Computed values

Within DFT (PBEsol), the Ba-Sr-Pt compound BaSrPt (space group I4mm, #107) (keeping the BaSrCu lattice) (remark: doubtful) is found to have an average v$_{F}$ of 2.845 10⁵ m/s.
Within rVV10, hafnium platinum sulfide (Hf$_{2}$PtS$_{6}$) (space group P$\bar{3}$m1, #164) (-2% uniaxial strain parallel to [11$\bar{2}$0]) is found to have a calculated band gap of 0.64 eV.
ZnCuP$_{2}$O$_{7}$ (space group P1, #1) was studied in DFT (PBEsol), where its electron band mass equals 2.11 m_e.
Within PBEsol+DMFT, KTiF2BrCl (space group I4/mmm) is found to have a max. long-lived d moment (PM state) of 0.984 μ_B and a maximum instantaneous local moment of a d shell of 1.268 μ_B.
rubidium cesium hydride (Rb$_{4}$CsH$_{5}$) (space group R$\bar{3}$m, #166) was studied in DFT (PBEsol), where its B$_{0}$ equals 12 GPa.
LiC2S2 (space group C2/m) was studied in DD-PBE0, where its calculated band gap equals 2.34 eV.
Within r2SCAN meta-GGA, Ge$_{2}$C (space group I$\bar{4}$m2, #119) is found to have a density of states within about 0.4 eV of the Fermi energy of 0.050 states/eV per atom.
the Fe-Au-Ni compound FeAuNi (space group I4mm, #107) was studied in DFT (PBEsol), where its formation energy from the elements equals 0.09 eV/atom.
TiIrGe (space group P-6m2) (+1.5% uniaxial strain along [0001], other dimensions held) was studied in DFT (PBEsol) (remark: without LO-TO splitting), where its top zone-centre optical mode equals 263 cm-1.
zirconium titanium germanide (ZrTiGe) (space group I4/mmm, #139) was studied in DFT (PBEsol), where its density of states within about 0.4 eV of the Fermi energy equals 0.915 states/eV per atom and its highest phonon frequency at q = 0 for the cell used in the calculation equals 322.6 cm-1.
Within PET-OMAD-S (machine-learned potential), Cu$_{4}$Hg$_{2}$SiGeS$_{8}$ (space group Pm, #6) is found to have a transverse sound velocity v$_{t}$ of the polycrystalline aggregate of 2.204 km s⁻¹ and a Debye characteristic temperature from elastic data of 275.9 K.
Hf3TiIr4 (space group Imm2) was studied in mBEEF, where its volume equals 16.2 Å³ per atom.